monoclinic SrCa2ScSe4 (#10) was studied in r2SCAN+rVV10, where its quadrupole coupling size (Sc) equals 1.69 MHz and its highest NQR line (Sc) equals 0.355 MHz. Within DFT-r2SCAN, tetragonal InZrTe (#129) is found to have a quadrupole coupling size (Zr) of 13.7 MHz, a highest NQR line (Zr) of 4.10 MHz, a field gradient Vzz (Te) of 1.09 ×10²¹ V/m² and a field gradient's asymmetry (Te) of 0.00. Within DFT-r2SCAN, tetragonal La2CoNi3P4 (#115) is found to have a quadrupole coupling size (Co) of 54.4 MHz and a highest NQR line (Co) of 11.7 MHz. monoclinic Rb2LaScSe4 (#10) was studied in r2SCAN+rVV10, where its quadrupole coupling size (Sc) equals 5.29 MHz and its highest NQR line (Sc) equals 1.09 MHz. triclinic C12H14ClNO2S (#2) was studied in r2SCAN+rVV10, where its quadrupole coupling size (S) equals 32.9 MHz, its highest NQR line (S) equals 18.8 MHz, its field gradient Vzz (Cl) equals 34.1 ×10²¹ V/m², its field gradient's asymmetry (Cl) equals 0.11, its quadrupole coupling size (Cl) equals 67.3 MHz and its highest NQR line (Cl) equals 33.7 MHz. rhombohedral Rb4GeBr6 (#167) was studied in r2SCAN+rVV10, where its quadrupole coupling size (Br) equals 106 MHz and its highest NQR line (Br) equals 53.4 MHz. Within DFT-r2SCAN, rhombohedral Ca2Cu15Al2 (#166) is found to have a quadrupole coupling size (Al) of 2.09 MHz and a highest NQR line (Al) of 0.626 MHz. tetragonal Fe6GaGe (#123) was studied in DFT-r2SCAN, where its quadrupole coupling size (Ge) equals 0.549 MHz and its highest NQR line (Ge) equals 0.091 MHz. Within DFT-r2SCAN, tetragonal Ca3Mg2Zn (#123) is found to have a quadrupole coupling size (Zn) of 0.200 MHz and a highest NQR line (Zn) of 0.060 MHz. orthorhombic HfTi2Mo (#71) was studied in DFT-r2SCAN, where its quadrupole coupling size (Ti) equals 15.0 MHz, its highest NQR line (Ti) equals 3.14 MHz, its field gradient Vzz (Mo) equals 6.65 ×10²¹ V/m², its field gradient's asymmetry (Mo) equals 0.16, its quadrupole coupling size (Mo) equals 3.54 MHz and its highest NQR line (Mo) equals 1.06 MHz. tetragonal BaMg30NiO32 (#123) was studied in r2SCAN+U, where its quadrupole coupling size (Ni) equals 59.1 MHz and its highest NQR line (Ni) equals 29.6 MHz. Within DFT-r2SCAN, orthorhombic HfTaNb3 (#63) is found to have a quadrupole coupling size (Ta) of 107 MHz and a highest NQR line (Ta) of 21.2 MHz.